According to PBEsol on r2SCAN+rVV10 geometries, the layered Ruddlesden-Popper perovskite Ba4Ti3O10 ((001) film at -2% biaxial strain, space group Fmm2, the ideal Ruddlesden-Popper cell's axes a ≤ b) (remark: not checked against measurements) has a mean Born effective charge of Ba along a of 2.77 e, a mean Born effective charge of Ba along b of 2.77 e, a mean Born effective charge of Ba along c of 2.82 e, a mean Born effective charge of Ti along a of 7.11 e, a mean Born effective charge of Ti along b of 7.11 e and a mean Born effective charge of Ti along c of 5.84 e. According to PBEsol on r2SCAN+rVV10 geometries, a perovskite (BaTiO3)_8 cell with Al occupying 1 and Nb occupying 1 of the Ti positions (lowest arrangement found, stress-free, space group Cm, pseudocubic axes a ≤ b ≤ c) (remark: not checked against measurements) has a mean Born effective charge of Ba along a of 2.78 e, a mean Born effective charge of Ba along b of 2.78 e, a mean Born effective charge of Ba along c of 2.82 e, a mean Born effective charge of Ti along a of 6.27 e, a mean Born effective charge of Ti along b of 6.27 e and a mean Born effective charge of Ti along c of 6.25 e.